Compound & Space group & Case & Functional & Remark & ΔE relative to the FM-initialised state [meV per Cr atom] \\
\hline
CrAlF$_6$ & No. 123 & 120° magnetic spiral & PBEsol+U & doubtful & -18.34 \\